Simulation summary

RbCr5Se8 (P2/m)
functional: r2SCAN meta-GGA
calculated minimum direct band gap: 0.53 eV

Mn2Fe2SiP (Pm)
functional: r2SCAN meta-GGA
maximum on-site magnetic moment: 3.12 μB
magnetisation μ0M: 1.53 T
magnitude of the spin polarization at the Fermi level: 46 %
min(E_non-FM) − EFM: 65 meV per magnetic atom

Lu2O2S (P-3m1)
functional: DFT (PBE)
total magnetic moment per atom: 0.00 Bohr magnetons per atom

Na4GeO4 (P-1)
functional: DD-r2SCANH with spin-orbit coupling
minimum direct energy gap less the fundamental gap with the dielectric-dependent hybrid DD-r²SCANH: 0.09 eV